compound	symmetry	case	method	remark	result
SrCaVO4	I4mm	+6.75% shear strain between [001] and [110]	PBE	-	density of states within about 0.2 eV of the Fermi level 0.318 states/eV per atom; spin polarisation near the Fermi level 82.83 %; largest spin moment on one atom 0.619 μB; energy relative to the unstrained cell 12.69 meV/atom; shear stress 4.787 GPa
ScBP2	C2/m	-	PBEsol	-	density of states within about 0.2 eV of the Fermi level 0.280 states/eV per atom
ordered W0.5Mo0.5	Pmm2	-	r2SCAN	-	density of states within about 0.2 eV of the Fermi level 0.484 states/eV per atom
TaRuIrCo	Pmmm	+1.6% uniaxial strain along [100]	r2SCAN	-	density of states within about 0.2 eV of the Fermi level 0.781 states/eV per atom; mean Fermi velocity 4.120 10⁵ m/s; energy relative to the unstrained cell 2.483 meV/atom; uniaxial stress, positive in tension 3.818 GPa
HgTi3	Pm-3m	-	PBE	-	density of states within about 0.2 eV of the Fermi level 1.297 states/eV per atom; mean Fermi velocity 2.089 10⁵ m/s
NiPd2In	F-43m	pressure: 6 GPa	PBE+D2	-	density of states within about 0.2 eV of the Fermi level 0.516 states/eV per atom; mean Fermi velocity 5.175 10⁵ m/s
MnBi2P2I2	R-3m	biaxial ε∥ = -0.5%, (0001) plane	LDA	doubtful	density of states within about 0.2 eV of the Fermi level 0.358 states/eV per atom; spin polarisation near the Fermi level -14.06 %
IrNiGeSi	Pm	-2.25% biaxial strain in the (001) plane	PBE	-	density of states within about 0.2 eV of the Fermi level 0.362 states/eV per atom; energy relative to the unstrained cell 12.59 meV/atom; mean in-plane stress, positive in tension -6.492 GPa